First-principles data

According to r2SCAN, iron replacing carbon in 3C-carborundum (F-43m) has an unpaired electron count at charge +3 of 3, an unpaired electron count at charge +2 of 2, an unpaired electron count at charge +1 of 1, an unpaired electron count at charge 0 of 0.0, a m_loc(Fe), q = +3, PAW-sphere projection of 2.38 μ_B and a m_loc(Fe), q = +2, PAW-sphere projection of 1.92 μ_B.

According to r2SCAN, silicon replacing phosphorus in GaP (gallium(III) phosphide) has an unpaired electron count at charge 0 of 1, an unpaired electron count at charge -1 of 0.0 and a m_loc(Si), q = 0, PAW-sphere projection of 0.08 μ_B.

According to r2SCAN, palladium at an interstitial site in ferroelectric orthorhombic zirconium oxide (remark: the spin is unsure; a lower state may be missing) has an unpaired electron count at charge +4 of 0.0, an unpaired electron count at charge +2 of 0.0, an unpaired electron count at charge +1 of 1, an unpaired electron count at charge 0 of 0.0 and a m_loc(Pd), q = +1, PAW-sphere projection of 0.61 μ_B.

At the r2SCAN level, phosphorus at an interstitial site in β-trisilicon tetranitride (P63/m) (remark: the spin is unsure; a lower state may be missing) shows an unpaired electron count at charge +2 of 1, an unpaired electron count at charge +1 of 2, an unpaired electron count at charge 0 of 1, an unpaired electron count at charge -1 of 0.0, an unpaired electron count at charge -3 of 0.0 and a m_loc(P), q = +2, PAW-sphere projection of 0.37 μ_B.

At the r2SCAN level, Cr on Ge's site in alpha-quartz GeO2 (P3121) shows an unpaired electron count at charge +2 of 0.0, an unpaired electron count at charge +1 of 1, an unpaired electron count at charge 0 of 2, an unpaired electron count at charge -1 of 3, a m_loc(Cr), q = +1, PAW-sphere projection of 0.92 μ_B and a m_loc(Cr), q = 0, PAW-sphere projection of 1.74 μ_B.

According to r2SCAN, lanthanum replacing cerium in ceria (cerium(IV) oxide) (Fm-3m) has an unpaired electron count at charge 0 of 1 and an unpaired electron count at charge -1 of 0.0.

According to r2SCAN, B on Ti's site in tetragonal BaTiO3 (P4mm) (remark: the perfect host is probably unstable at 0 K) has an unpaired electron count at charge +3 of 0.0, an unpaired electron count at charge +2 of 1, an unpaired electron count at charge +1 of 0.0 and an unpaired electron count at charge -1 of 0.0.

At the r2SCAN level, iridium replacing aluminum in AlN (aluminium nitride) (remark: the spin is unsure) shows an unpaired electron count at charge +2 of 0.0, an unpaired electron count at charge +1 of 1, an unpaired electron count at charge 0 of 2, an unpaired electron count at charge -1 of 3, an unpaired electron count at charge -2 of 2 and an unpaired electron count at charge -3 of 1.

According to r2SCAN, tantalum replacing boron in cubic boron monoarsenide (remark: the spin is unsure) has an unpaired electron count at charge +2 of 0.0, an unpaired electron count at charge +1 of 1, an unpaired electron count at charge 0 of 0.0, an unpaired electron count at charge -1 of 1, an unpaired electron count at charge -2 of 0.0 and a m_loc(Ta), q = +1, PAW-sphere projection of 0.29 μ_B.

At the r2SCAN level, Al on Y's site in cubic Y2O3 (Ia-3) (on the 8a site with 6 O neighbours at a mean 2.28 Å) shows an unpaired electron count at charge +3 of 1, an unpaired electron count at charge +1 of 1, an unpaired electron count at charge 0 of 0.0 and a m_loc(Al), q = +3, PAW-sphere projection of 0.00 μ_B.

At the r2SCAN level, antimony replacing boron in c-boron nitride shows an unpaired electron count at charge +2 of 0.0, an unpaired electron count at charge +1 of 1, an unpaired electron count at charge 0 of 0.0 and a m_loc(Sb), q = +1, PAW-sphere projection of 0.20 μ_B.

At the r²SCAN+rVV10 level, platinum replacing indium in InAs (indium(III) arsenide) (remark: the spin is unsure) shows an unpaired electron count at charge +1 of 0.0, an unpaired electron count at charge 0 of 1 and a m_loc(Pt), q = 0, PAW-sphere projection of 0.30 μ_B.

According to r2SCAN, Re on Si's site in GeSi3 (P-4m2) (an ordered alloy, on the 1c site with 4 Si neighbours at a mean 2.36 Å) (remark: the spin is unsure) has an unpaired electron count at charge 0 of 1, an unpaired electron count at charge -1 of 0.0 and a m_loc(Re), q = 0, PAW-sphere projection of 0.76 μ_B.

According to r2SCAN, lithium replacing aluminum in sapphire (aluminium oxide) has an unpaired electron count at charge -1 of 1 and an unpaired electron count at charge -2 of 0.0.

At the r2SCAN level, zirconium replacing tantalum in B-tantalum(V) oxide shows an unpaired electron count at charge +1 of 0.0, an unpaired electron count at charge 0 of 1 and an unpaired electron count at charge -1 of 0.0.

According to r2SCAN, vanadium replacing aluminum in AlAs (aluminium arsenide) has an unpaired electron count at charge +1 of 1, an unpaired electron count at charge 0 of 2, an unpaired electron count at charge -1 of 3, a m_loc(V), q = +1, PAW-sphere projection of 1.29 μ_B, a m_loc(V), q = 0, PAW-sphere projection of 1.97 μ_B and a m_loc(V), q = -1, PAW-sphere projection of 2.42 μ_B.